Calculated properties

HISS run on interstitial In near the interface of amorphous HfO2 on amorphous In3GaZn2O8, 0.7 Å into the amorphous In3GaZn2O8 from interface 1, bonded to 5 O at charge +3, bonded to 1 Hf + 3 O + 1 Zn at charge +1, Fermi level at the VBM of amorphous In3GaZn2O8, against tetragonal In (remark: one site in one model; a hybrid's energy for a metal is a doubtful reference; not checked against measurements) finished: ΔH_f (q = +3) = -7.04 eV, ΔH_f (q = +2) = -3.58 eV, ΔH_f (q = +1) = -1.22 eV
optB88-vdW//rev-vdW-DF2 run on CH3C(CH3)NC(CH3)N adsorbed on the mixed aluminum/nickel-terminated (110) face of NiAl already carrying 12.8 aluminum adatoms per square nanometer, simulation cell of 0.94 nm² in the surface plane (remark: the same calculation in rev-vdW-DF2 missed its lab check on clean surfaces) finished: energy of formation from CH4(g), NH3(g) and H2(g) = 3.52 eV, coverage-induced change in adsorption energy from the clean surface (positive if weaker) = -0.74 eV
RPBE//rev-vdW-DF2 run on adsorption system SiHOC(CH3)(CHC(CH3)(O)) on platinum (111) (remark: the same calculation in rev-vdW-DF2 missed its lab check) finished: formation energy relative to CH4(g), H2O(g), SiH4(g) and H2(g) = 4.78 eV
optB88-vdW//rev-vdW-DF2 run on CCH2CCHCHCC on Ir(100) (remark: the same calculation in rev-vdW-DF2 missed its lab check) finished: formation energy referenced to gas-phase CH4 and H2 = 6.20 eV
RPBE//rev-vdW-DF2 run on SiH2Cl adsorbed on Si-terminated CoSi2(111) with 3.4 EtCp groups per nm² adsorbed beforehand, simulation cell of 1.49 nm² in the surface plane (remark: the same calculation in rev-vdW-DF2 missed its lab check on clean surfaces; the layer has a lower arrangement that the search missed) finished: energy of formation from SiH4(g), HCl(g) and H2(g) = -0.14 eV
hybrid DFT (HSE06) run on C on Si's site near the interface of nitrided SiO2 on the polar faces of 4H-SiC, 0.9 Å into the amorphous SiO2 from interface 2, the C face, (000-1), of 4H-SiC against nitrided SiO2, at a site bonded to 1 C + 3 O, Fermi level at the VBM of 4H-SiC, against graphite and Si (remark: one site in one model; includes a wider rearrangement of the stack; not checked against measurements) finished: ΔH_f (q = 0) = 4.93 eV
rev-vdW-DF2 run on atomic Al adsorbed on Rh(111) precovered with 11.9 Al per nm², 1.01 nm² cell (remark: this method missed its lab check on clean surfaces; the surface itself rearranges; the layer rearranges into a higher form than its reference, and a lower one may exist; the search may have missed a lower arrangement of the layer) finished: formation energy with solid elemental Al as reference = -0.62 eV, coverage-induced change in adsorption energy from the clean surface (positive if weaker) = 0.49 eV
hybrid DFT (HSE06) run on interstitial H defect in the near-interface region of an amorphous Al2O3/bixbyite In2O3(001) stack, 0.9 Å into the bixbyite In2O3 from interface 1, bonded to 1 O at charge +1, bonded to 1 Al + 1 In at charge -1, Fermi level at the VBM of bixbyite In2O3, against H2 molecules (remark: one site in one model; not checked against measurements) finished: ΔH_f (q = 0) = 2.65 eV, ΔH_f (q = -1) = 4.52 eV
optB88-vdW//rev-vdW-DF2 run on CCHCHCC adsorbed on Al/Cu-terminated η2-CuAl(001) (axes b < c < a) (remark: the same calculation in rev-vdW-DF2 missed its lab check) finished: formation energy referenced to gas-phase CH4 and H2 = 7.04 eV
rev-vdW-DF2 run on Al(CH3CH(CH2)CH3)(Me-amd) adsorbed on Al/Cu-terminated θ-CuAl2(101), Me-amd: N,N'-dimethylacetamidinate (remark: this method missed its lab check) finished: formation energy ΔE_f with respect to solid aluminum and gaseous CH4, NH3 and H2 = 4.56 eV
RPBE//rev-vdW-DF2 run on CCOH(ads) on RuAl(110) with Al/Ru termination (remark: the same calculation in rev-vdW-DF2 missed its lab check) finished: energy of formation from CH4(g), H2O(g) and H2(g) = 3.74 eV
r²SCAN+rVV10//rev-vdW-DF2 run on atomic O adsorbed on Ru/Si-terminated CsCl-type RuSi(110) precovered with 14.4 Si per nm², simulation cell of 0.97 nm² in the surface plane (remark: the same calculation in rev-vdW-DF2 missed its lab check on clean surfaces) finished: formation energy referenced to gas-phase H2O and H2 = -1.61 eV, coverage-induced change in adsorption energy from the clean surface (positive if weaker) = -1.31 eV
DFT (r2SCAN) run on interstitial O near the interface of amorphous ZrO2 on amorphous Al2O3, 5.3 Å into the amorphous ZrO2 from interface 1, bonded to 1 O + 2 Zr at charge +2, bonded to 3 Zr at charge -2, Fermi level at the VBM of amorphous ZrO2, against O2 molecules (remark: one site in one model; not converged with the cell's size; its depth differs with its charge; not checked against measurements) finished: ΔH_f (q = -1) = 2.10 eV, ΔH_f (q = -2) = 2.40 eV
r²SCAN+rVV10//rev-vdW-DF2 run on SiHI2* on ScSi(010) (Sc/Si termination, cell with c < a < b) (remark: the same calculation in rev-vdW-DF2 missed its lab check; some starts fell apart, so it may be short-lived) finished: energy of formation from HI(g), SiH4(g) and H2(g) = -3.96 eV
HISS run on a Ga vacancy near the interface of SiO2 on GaN(1-100), 6.3 Å into the GaN from interface 1, at a site bonded to 4 N, Fermi level at the VBM of GaN, against α-Ga (remark: one site in one model; a broken-symmetry spin state; a hybrid's energy for a metal is a doubtful reference; not checked against measurements) finished: ΔH_f (q = +1) = 6.70 eV
r²SCAN+rVV10//rev-vdW-DF2 run on NiN adspecies on the Al termination of Ni2Al3(10-11) (remark: the same calculation in rev-vdW-DF2 missed its lab check) finished: formation energy relative to Ni(s), NH3(g) and H2(g) = 0.63 eV
rev-vdW-DF2 run on HfCp(NH)Cl2 adsorbed on Hf/N-terminated HfN(100) (remark: this method missed its lab check) finished: formation energy relative to Hf(s), CH4(g), HCl(g), NH3(g) and H2(g) = -2.06 eV
rev-vdW-DF2 run on CH3CHOH adsorbed on Mo(110) with a precoverage of 10.7 CO nm⁻², simulation cell of 1.12 nm² in the surface plane (remark: this method missed its lab check on clean surfaces; includes a transfer of charge that depends on the cell, and is probably overstated) finished: energy of formation from CH4(g), H2O(g) and H2(g) = 1.73 eV
optB88-vdW//rev-vdW-DF2 run on SiH2CH3 adsorbed on Co/Si-terminated CoSi(100) precovered with 1.3 iPr-amd per nm², 1.56 nm² cell, iPr-amd: N,N'-diisopropylacetamidinate (remark: the same calculation in rev-vdW-DF2 missed its lab check on clean surfaces) finished: energy of formation from CH4(g), SiH4(g) and H2(g) = -0.96 eV
hybrid DFT (HSE06) run on a Si vacancy near the interface of SiO2 on relaxed Si0.25Ge0.75(001), 2.4 Å into the Si0.25Ge0.75 from interface 1, at a site bonded to 2 Ge + 2 Si, Fermi level at the VBM of Si0.25Ge0.75, against Si (remark: one site in one model; includes a wider rearrangement of the stack; not converged with the cell's size; not checked against measurements) finished: ΔH_f (q = -2) = 3.85 eV
HISS run on Ga vacancy near the Al2SiO5/GaN(0001) interface, Ga-polar (0001) GaN/Al2SiO5 interface 1, 6.1 Å deep in GaN, 4 N neighbours, E_F = E_VBM(GaN), referenced to α-Ga (remark: one site in one model; a broken-symmetry spin state; a hybrid's energy for a metal is a doubtful reference; not checked against measurements) finished: ΔH_f (q = +1) = 6.69 eV
RPBE//rev-vdW-DF2 run on atomic H adsorbed on Ru(10-15) precovered with 11.8 H per nm², 1.69 nm² cell (remark: the same calculation in rev-vdW-DF2 missed its lab check on clean surfaces) finished: H2(g)-referenced formation energy = -0.15 eV
r²SCAN+rVV10//rev-vdW-DF2 run on Ti(N(CH3)2)Cl2 adsorbed on Si-terminated C49-TiSi2(021) (axes a < c < b) (remark: the same calculation in rev-vdW-DF2 missed its lab check) finished: formation energy relative to Ti(s), CH4(g), NH3(g), HCl(g) and H2(g) = -2.76 eV
HISS run on V_O in a-In-Si-O (In:Si = 14:1), site mean, E_F set to the CBM, μ = ½E(O2) (remark: a learned potential made the glass; not checked against measurements; some of its traps are shallow in r2SCAN, and may ionise in a larger cell) finished: charged-state formation energy (q = 0) = 3.89 eV
optB88-vdW//rev-vdW-DF2 run on AlH(CH3) adsorbed on the PF3-precovered (3.3 nm⁻²), Al/Co-terminated CoAl(110) surface, simulation cell of 0.91 nm² in the surface plane (remark: the same calculation in rev-vdW-DF2 missed its lab check on clean surfaces; a bond is so stretched that an adsorbate may be little more than its pieces) finished: ΔE_f vs. Al(s) and CH4(g) = -1.72 eV, coverage-induced change in adsorption energy from the clean surface (positive if weaker) = -0.14 eV
HISS run on Zn substituting for Si near the a-SiO2/a-InGaZnO4 interface, 1.0 Å into the amorphous SiO2 from interface 1, at a site bonded to 4 O, Fermi level at the VBM of amorphous InGaZnO4, against hcp Zn and Si (remark: one site in one model; not converged with the cell's size; a hybrid's energy for a metal is a doubtful reference; not checked against measurements) finished: ΔH_f (q = 0) = 9.80 eV, ΔH_f (q = -2) = 12.53 eV
optB88-vdW//rev-vdW-DF2 run on SiH2I on the Si-terminated (110) surface of Mo3Si precovered with 5.9 I/nm², simulation cell of 1.35 nm² in the surface plane (remark: the same calculation in rev-vdW-DF2 missed its lab check on clean surfaces) finished: energy of formation from SiH4(g), HI(g) and H2(g) = -0.33 eV
DFT (r2SCAN) run on vacant Si site near the boundary between Al2O3 and a Si(001) substrate, 4.6 Å into the Si from interface 2, the lower (001) face of Si against Al2O3, at a site bonded to 4 Si, Fermi level at the VBM of Si, against Si (remark: one site in one model; a nearby site is lower; a lower state of another sort isn't counted; not checked against measurements) finished: ΔH_f (q = -1) = 4.16 eV
rev-vdW-DF2 run on Al(MeCp)(CH3) adsorbed on Al-terminated D023-ZrAl3(110) (remark: this method missed its lab check; some starts fell apart, so it may be short-lived) finished: formation energy relative to Al(s), CH4(g) and H2(g) = 5.67 eV
DFT (r2SCAN) run on interstitial O in amorphous In-Zn oxide (In:Zn = 1:3), at a site where it rests at charge 0 as a peroxide ion, with O bonded to Zn at 1.94 Å, Zn at 2.09 Å, In at 2.42 Å, and O bonded to Zn at 2.01 Å, In at 2.16 Å, Zn at 2.50 Å, Fermi level at the conduction band minimum, against ½O2 (remark: a learned potential made the glass; not checked against measurements, and a related check on crystals missed; one site in one model) finished: charged-state formation energy (q = -2) = 0.14 eV
DFT (r2SCAN) run on interstitial H at the interfaces of Si3N4 on both polar surfaces of GaN, GaN(0001) Ga-face/amorphous Si3N4, interface 1, 5.0 Å into the Si3N4, bonds to 1 N (q = +1), to 1 Si (q = -1), E_F at E_V of GaN, chemical potential from H2 molecules (remark: one site in one model; not checked against measurements) finished: ΔH_f (q = 0) = 1.90 eV, ΔH_f (q = -1) = 2.86 eV
optB88-vdW//rev-vdW-DF2 run on Mo(N(CH3)2)3 adsorbed on Si-terminated tetragonal MoSi2(112) precovered with 1.2 N(CH3)2 per nm², 1.65 nm² cell (remark: the same calculation in rev-vdW-DF2 missed its lab check on clean surfaces) finished: formation energy ΔE_f with respect to solid molybdenum and gaseous CH4, NH3 and H2 = 2.66 eV, coverage-induced change in adsorption energy from the clean surface (positive if weaker) = -0.12 eV